First-principles data

monazite-type lanthanum arsenate by DFT-r2SCAN -> crystallographic density D_x 5.53 g/cm³, energy relative to competing phases -186 meV/atom, cohesive energy E_c 5.64 eV/atom